Simulation summary

HSE06 gives Ag3Mo3O9(AsO4) (space group P-1) a computed VBM–CBM gap of 3.21 eV.
r²SCAN+rVV10 predicts that a (100)-oriented surface of monoclinic Ag2CO3 has a surface energy per unit area of 0.54 J/m^2.
r2SCAN predicts that a (112)-oriented surface of BaLa2O4 (space group Cmce) has a surface energy per unit area of 0.44 J/m^2.
r2SCAN gives a (21-32)-oriented surface of V5Ge3C (space group P63/mcm) a WF of 4.21 eV.
Experiment gives MgF2 (P42/mnm) a shear modulus of 53.9 GPa and a Young's modulus of 136 GPa (surface modulus of uncoated optical substrate). r2SCAN gives α-PbO2-type MgF2 a shear modulus of elasticity of 53 GPa and a tensile modulus of 136 GPa.
r²SCAN+rVV10 predicts that Zn3Al2Te6 (space group C2) (temperature: 300) has a r2SCAN Boltzmann-transport lattice thermal conductivity κl along the best-conducting direction at 300 K of 6.48 W m-1 K-1, an isotopically pure average lattice thermal conductivity at 300 K (r2SCAN, BTE) of 6.11 W m-1 K-1, a four-phonon scattering fraction for heat-carrying modes at 300 K from the Boltzmann transport equation with r2SCAN of 9.9 %, a phonon mean free path at 50% cumulative lattice thermal conductivity at 300 K (BTE, r2SCAN) of 131.6 nm, an a-axis lattice thermal conductivity at 300 K (r2SCAN, phonon BTE) of 6.30 W m-1 K-1 and a κ_lat,b (300 K, BTE, r2SCAN) of 5.18 W m-1 K-1.
r2SCAN predicts that Sc3As2Se (space group Immm) has a minimum over directions of the phonon-limited resistivity ρ at 300 K (r2SCAN, with SOC correction if any) of 16.39 micro-ohm cm.
r2SCAN gives ZrNbB3 (space group Cmcm) a K0 of 257 GPa.
r2SCAN gives KIrSe2 (space group P-3m1) a computed smallest direct band-gap energy Eg,dir of 1.45 eV.
AMSET without the carriers' screening of phonons (r²SCAN's bands fitted to HSE06's, with spin-orbit coupling) predicts that BiRhTe (space group P213) has a thermoelectric power from AMSET for 10¹⁹ electrons/cm³ at 600 K of -67 μV K⁻¹, an inverse electron lifetime due to polar phonons in the impurity-free crystal at 600 K of 24.9 per ps, a fraction of electron scattering due to polar phonons in the pure crystal at 600 K of 91 % and an electrical conductivity at an electron concentration of 10¹⁹ cm⁻³ and 600 K (AMSET) of 243 S/cm.
r²SCAN, quasi-harmonic to first order gives ZnScGaO4 (space group P4122) a r²SCAN orientation-averaged coefficient of linear thermal expansion at 300 K of 6.9 ppm/°C, a linear thermal expansivity α averaged from 300 K to 1000 K using the r2SCAN meta-GGA of 8.4 ppm/°C, a mode-averaged Grüneisen parameter at 300 K calculated with the r²SCAN functional of 1.261 and an αV BT (300 K, r²SCAN) of 3.61 MPa/K.
r2SCAN gives the (100) surface of SrSc2O4 (space group Pnma) an E_vac − E_VBM of 3.51 eV.
r2SCAN gives YScSe3 (space group Pnma) a shear modulus of elasticity of 32 GPa and a tensile modulus of 84 GPa.
AMSET without the carriers' screening of phonons (r²SCAN's bands fitted to HSE06's, with spin-orbit coupling) gives Ag2HgSiSe4 (space group I-42m) a thermoelectric power from AMSET for 10¹⁹ electrons/cm³ at 900 K of -194 μV K⁻¹, an inverse electron lifetime due to polar phonons in the impurity-free crystal at 900 K of 142.6 per ps and a fraction of electron scattering due to polar phonons in the pure crystal at 900 K of 95 %.
r2SCAN predicts that the (10-10) surface of Ti10In3Sb3 (space group P-62m) has a WF of 4.33 eV.
As measured, Ca2GeO4 (α) has a density of 3.62 g/cm³. r²SCAN0 gives Ca2GeO4 (space group Cmcm) a computed smallest direct band-gap energy Eg,dir of 6.39 eV, a theoretical density of 3.72 g/cm3 and an E_compound − E_competing phases of 59 meV per atom.
r²SCAN+rVV10 predicts that Cu2CdSiSeS3 (space group Cm) has a theoretical density of 4.69 g/cm3, an E_compound − E_competing phases of 12 meV per atom and a cohesion energy of 3.88 eV atom⁻¹.
r2SCAN gives ordered TiGe0.5Si1.5 (space group Amm2) a V/N of 14.7 Å3/atom.
r2SCAN gives La2AlTe (space group C2/m) a shear modulus of elasticity of 21 GPa and a tensile modulus of 54 GPa.
r²SCAN, with independent particles gives Hf4PdCu (space group Cmmm) a thin-film extinction coefficient (k) at λ = 248 nm of 2.08 and a film n at 248 nm of 2.14.
HSE06 gives BeAl2SiN4 (space group Pmn21) a computed VBM–CBM gap of 6.39 eV.
r2SCAN predicts that Sc2NbN3 (space group P-3m1) has a magnetization M of 0.00 Bohr magnetons per atom.
r2SCAN predicts that a (21-31)-oriented surface of CaAu2Zn3 (space group P6/mmm) has a surface energy per unit area of 1.03 J/m^2.
r²SCAN+rVV10 predicts that Zr(SO4)2 (space group Pnma) has an electron DOS mass of 4.79 m_0, a DOS effective mass md* for holes of 6.73 m_0, a smallest splitting between the lowest and next conduction bands near the conduction band minimum of 0.00 eV, a m*e along the lightest axis of 0.70 m_0, a heaviest principal electron mass of 27.54 m_0 and an abs(Ec↑ − Ec↓) of 0.00 eV.